- alpha-aluminium oxide, C incorporated on the O sublattice, charge -1, 1 unpaired electron: HSE separation between the carbon atom and each of its 2 nearest aluminum atoms 1.88 Å, stretching force constant between carbon and each of its 2 nearest aluminum atoms 14.7 eV/Å², interatomic distance r(C–Al) to the 3rd through 4th closest Al atoms 1.96 Å, C–Al stretching force constant for the 3rd to 4th nearest Al atoms 8.3 eV/Å²
- wurtzite AlN (P63mc), interstitial C, charge -2: r²SCAN 4th shortest C–Al interatomic distance 2.01 Å, C–Al stretching force constant for the 4th nearest Al atom 6.6 eV/Å²